{"compound": "Σ9(221)[1-10] STGB in CsCl-type NiAl with Ru substituted for Ni", "system": "1.35 solute atoms per nm²", "method": "GGA-PBEsol", "remark": "not checked against measurements; a lower structure may exist; the solute's site lies off the boundary plane", "minimum E_seg with respect to an equivalent bulk NiAl site (negative if bound) [eV]": 0.07}